MoCl$_5$ adsorption complex on clean Cu(111), non-dissociative adsorption, θ = 1.14 nm⁻² / vdW-DF2 / shortest bond length between an Mo atom of the adsorbate and an Cu atom of the surface 2.81 Å